Calculated properties

compound, symmetry, system, functional, remark, mean electron effective mass [m_e]
NiCdF6, R-3, +2% axial strain in the [0001] direction, r2SCAN, doubtful, 3.78